Computed values

MgZnGe2O6 in C2/c; LDA (remark: doubtful: it includes the strain energy of another functional's geometry); alloy formation enthalpy from the C2/c parent compounds MgGeO3 and ZnGeO3 -0.499 meV/atom